Relaxed structures from a DFT study of a free-standing 1.34 nm diameter [0001] nanowire of TaN (P-6m2); 38 atoms per repeat

They can include metastable forms, forms that only their symmetry keeps from distorting, and reference structures, such as a clean host or a free molecule. Many lattices were held, and may come from another functional.

A wire (19 N and 19 Ta atoms), relaxed in PBEsol:
38
Lattice="2.8862 0 0 0 24.2 0 0 -12.1 20.9578" pbc="T F F"
N 1.443 4.554 4.648
N 1.443 7.545 4.648
Ta 0 6.05 5.253
Ta 0 3.245 5.363
Ta 0 8.855 5.363
N 1.443 3.149 6.99
N 1.443 6.05 6.972
N 1.443 8.951 6.99
Ta 0 1.654 7.752
Ta 0 4.597 7.818
Ta 0 7.503 7.818
Ta 0 10.446 7.752
N 1.443 1.726 9.425
N 1.443 10.374 9.425
N 1.443 4.614 9.497
N 1.443 7.486 9.497
Ta 0 0.339 10.279
Ta 0 3.147 10.302
Ta 0 6.05 10.35
Ta 0 8.953 10.302
Ta 0 11.761 10.279
N 1.443 0.346 11.775
N 1.443 11.754 11.776
N 1.443 3.128 11.975
N 1.443 6.05 12.03
N 1.443 8.972 11.975
Ta 0 1.604 12.778
Ta 0 10.496 12.778
Ta 0 4.584 12.865
Ta 0 7.516 12.865
N 1.443 1.804 14.375
N 1.443 10.296 14.376
N 1.443 4.507 14.514
N 1.443 7.592 14.514
Ta 0 3.038 15.174
Ta 0 9.061 15.174
Ta 0 6.05 15.651
N 1.443 6.051 16.882

A wire (19 N and 19 Ta atoms, net moment 0.4 μB), relaxed in r2SCAN:
38
Lattice="2.8862 0 0 0 24.2 0 0 -12.1 20.9578" pbc="T F F"
N 1.443 4.568 4.587
N 1.443 7.538 4.605
Ta 2.886 6.05 5.218
Ta 0 3.234 5.301
Ta 2.886 8.864 5.315
N 1.443 6.05 6.95
N 1.443 3.127 6.952
N 1.443 8.977 6.958
Ta 0 1.642 7.738
Ta 0 10.46 7.736
Ta 0 4.587 7.797
Ta 0 7.511 7.802
N 1.443 1.68 9.419
N 1.443 10.418 9.417
N 1.443 4.6 9.492
N 1.443 7.499 9.496
Ta 0 0.279 10.29
Ta 0 3.124 10.305
Ta 0 8.977 10.304
Ta 0 11.823 10.287
Ta 0 6.05 10.353
N 1.443 0.298 11.803
N 1.443 11.801 11.802
N 1.443 3.102 11.985
N 1.443 8.996 11.985
N 1.443 6.05 12.053
Ta 0 1.563 12.79
Ta 0 10.538 12.785
Ta 0 4.568 12.889
Ta 0 7.532 12.892
N 1.443 1.71 14.391
N 1.443 10.39 14.389
N 1.443 4.472 14.559
N 1.443 7.63 14.563
Ta 0 2.968 15.208
Ta 2.886 9.137 15.206
Ta 0.004 6.045 15.677
N 1.446 6.043 16.9
